{"compound": "α-aluminum oxide", "system": "carbon replacing oxygen (CO), neutral defect with 2 unpaired electrons", "method": "r²SCAN", "minimum principal value of the onsite force-constant tensor Φii of the carbon atom [eV/Å²]": 7.0, "on-site force constant of C along the intermediate principal axis [eV/Å²]": 16.6, "on-site force constant of C along the stiffest direction [eV/Å²]": 30.6}
{"compound": "α-cristobalite SiO2(101) surface with 4.9 single silanol groups per nm²", "system": "band of the antisymmetric C-H stretch of CH3 bonded to O (6 modes per cell) at the reacting site before the step O-Hf(OMe)3* → O-HfH(OMe)2* + H2C=O (earlier: Hf(OMe)4 monomer binds at O-H and loses OMe as MeOH), slab model with a cell area of 1.6 nm²", "method": "r2SCAN+rVV10", "remark": "not checked against measurements", "per-cell infrared absorption intensity for light polarized normal to the surface [km/mol]": 41}